Computed values

crystal, symmetry, case, functional, remark, result
RbNbCl₆, "R3̄m, No. 166", "rubidium-site cesium (Cs_Rb), x_Cs = 12.5%", HSE06 hybrid DFT, -, computed width of the largest electronic gap close to EF 3.261 eV; computed energy gap between occupied and unoccupied states 3.261 eV
Mg₂Pt₆B, "Fm3̄m, No. 225", "magnesium-site silver (Ag_Mg), 1/8 substitution", optPBE-vdW, doubtful: it includes the strain energy of another functional's geometry, energy of substitution 2.56 eV
Cd₅ZnS₆, "Pm, No. 6", "cadmium-site lithium (Li_Cd) (site 1 of 5), 1/20 substitution", DFT-LDA, doubtful: it includes the strain energy of another functional's geometry, energy of substitution -0.06 eV
CeIr₂Sn₂(1 0 0) surface, "P4/nmm, No. 129", film 6.6 angstroms in thickness, PBEsol+SOC, doubtful, DOS within ~0.2 eV of EF 2.136 states/eV per atom; maximum atom-resolved spin moment 0.615 Bohr magnetons; largest absolute orbital contribution to an atom's magnetic moment 0.813 Bohr magnetons
Sc₂AuAl₃, "R3̄m, No. 166", -, DFT-LDA, -, DOS within ~0.4 eV of EF 0.735 states/eV per atom
Cu2In5GaP4S4, I-42m, -, r2SCAN meta-GGA, -, enthalpy of formation -0.51 eV atom⁻¹
TaFePt₂, "I4/mmm, No. 139", -, v2-sregTM, -, DOS within ~0.2 eV of EF 0.560 states/eV per atom; ⟨vF⟩ 3.928 10⁵ m/s; spin polarisation of the electronic states near the Fermi level -44.22 %; maximum atom-resolved spin moment 2.337 Bohr magnetons
Y6In2CO, Fm-3m, "S substituting for O, 1 in 4", MACE-MPA-0 (machine-learned potential), -, energy of substitution 3.19 eV
RuCuAl3, I4mm, "neutral Ru-on-Cu antisite, 25-atom cell, from the pure elements", MS-B86bl, doubtful: it includes the strain energy of another functional's geometry, defect formation enthalpy ΔHf -1.57 eV
AlB2-type scandium diboride, -, "boron-site carbon (C_B), 1/16 substitution", rSCAN, -, DOS within ~0.4 eV of EF 0.273 states/eV per atom
Y₃Sn₄, "Cmcm, No. 63", -, PET-MAD-S 1.6 (machine-learned potential), -, enthalpy of formation -0.76 eV atom⁻¹
calcium iridate, "P6₃22, No. 182", "iridium-site vanadium, 1/6 substitution", r2SCAN+SOC, -, energy of substitution -5.87 eV
Rb₂ZrCl₄Br₂, "C2/m, No. 12", "zirconium-site indium (In_Zr), 1/4 substitution", DFT (PBEsol), doubtful, cell spin magnetic moment 0.455 Bohr magnetons; maximum atom-resolved spin moment 0.061 Bohr magnetons
RbLi₂YCl₆, "R3̄, No. 148", "neutral missing chlorine atom (v_Cl), 40-atom supercell", r2SCAN meta-GGA, -, cell spin magnetic moment 1 Bohr magnetons; maximum atom-resolved spin moment 0.162 Bohr magnetons
Ni₃Ga₂Al, "P3̄m1, No. 164", "gallium-site silicon (Si_Ga), 1/12 substitution", r2SCAN meta-GGA, -, a-axis length 4.052 Å; cell length c 4.974 Å; mean distance between the dopant and its 8 nearest neighbours 2.384 Å; relative change in mean atomic volume -0.495 %
Y₂NiAl₄Si₂, "C2/m, No. 12", "nickel-site palladium (Pd_Ni), 1/4 substitution", SG4, -, DOS within ~0.4 eV of EF 0.340 states/eV per atom